DFT results

Zn₂HgMg₂Te₅ in #44, neutral V_{Te} center (next to 2 Hg and 2 Zn), 30 atoms/cell | GW (G0W0 from r2SCAN) | calculated largest gap near E_F 2.517 eV | calculated gap between the highest occupied and lowest unoccupied levels 2.517 eV
(0001) Pd₃Pt₃Mo surface in #176, 11.2 Å thick | PBEsol | density of states within about 0.2 eV of the Fermi energy 0.867 states/eV per atom
cubic perovskite strontium ferrate(IV) | r2SCAN-L | maximum local spin moment 2.978 μB [experiment: ordered moment = 2.7 μB (cubic perovskite, for Fe, spiral order, near-stoichiometric oxygen)]
(112̄0) Al₂PAs surface in #166, 3.6 Å thick | PBEsol | electron affinity (EA) 4.42 eV
c-zirconium(IV) nitride, Gd_{Zr} center, 1/12 substitution | OFR2 | calculated largest gap near E_F 0.833 eV | calculated gap between the highest occupied and lowest unoccupied levels 0.000 eV [experiment: undoped Zr3N4 (cubic Th3P4 type, I-43d): band gap = 1.6 eV (direct; spectroscopy combined with theory, soft X-ray spectroscopy)]
Ba2Ga3Al4Ge in P-4m2 | BEEF-vdW | density of states within about 0.4 eV of the Fermi energy 0.274 states/eV per atom
FrNa2SbS4 in I-42m, (100) surface, 3.7 Å film | HSE06 | calculated energy gap 3.22 eV
AgPt₃ in #166 | r2SCAN+SOC | density of states within about 0.2 eV of the Fermi energy 1.038 states/eV per atom | mean carrier speed at the Fermi energy 3.910 10⁵ m/s
sphalerite (zinc sulfide), Si_{Zn} center, 1/16 substitution | LDA (remark: doubtful: it includes the strain energy of another functional's geometry) | substitution energy 2.94 eV
1T-TaS2 in P-3m1, sheet, 5 layers | r2SCAN+D3(BJ) | density of states within about 0.2 eV of the Fermi energy 0.514 states/eV per atom
MoWSeTe₃ in #31, 2D sheet, 1L | HSE06 | calculated smallest direct gap 1.551 eV
Co2CdSi in Cmmm | r2SCAN | density of states within about 0.4 eV of the Fermi energy 0.582 states/eV per atom | G_H 89.63 GPa | polycrystalline Young's modulus (Hill) 229.6 GPa | ν (Hill average) 0.281 | polycrystalline P-wave velocity 5.816 km/s | transverse wave speed c_T in a polycrystalline solid 3.212 km/s